Calculated properties

Hf₄AlC₂Se (space group No. 187), S at the Se position (SSe), 1 in 4
functional: HSE06
substitution energy: -0.6 eV

Ga₅Al₃N₅P₃ (space group No. 156), In at the Ga position (InGa) (site 4 of 5), 1 in 15
functional: LDA
remark: doubtful: it includes the strain energy of another functional's geometry
substitution energy: 1.8 eV

La2PtNi4Sb3 (space group C222), As substituting for Sb (5-fold site), 1 in 9
functional: MACE-MPA-0 (machine-learned potential)
substitution energy: -0.5 eV

Ru₆NiAl₇ (space group No. 148), Si at the Al position (SiAl) (next to 1 Ni and 7 Ru), 1 in 14
functional: PET-OMat-S (machine-learned potential)
substitution energy: -0.5 eV

WV₂IrO₈ (space group No. 44), In at the vanadium position (In_{V}) (site 2 of 2), 1 in 6
functional: PBEsol
substitution energy: 3.1 eV

palmierite-type Sr₃V₂O₈, Pb at the Sr position (Pb_{Sr}) (10-fold site), 1 in 6
functional: LDA
remark: doubtful: it includes the strain energy of another functional's geometry
substitution energy: 4.8 eV

Ta₂Si (space group No. 140), Li at the Si position (LiSi), 1 in 8
functional: PBEsol
substitution energy: 2.8 eV

BaHf₃N₄ (space group No. 194), Zr at the Hf position (ZrHf) (site 2 of 2), 1 in 18
functional: PET-MAD-S 1.6 (machine-learned potential)
substitution energy: 0.0 eV